Formula, Symmetry, Method, Energy relative to the P3m1 structure [meV/atom]
3C-SiC, F-43m, non-SCC DFTB (tight binding), -6.78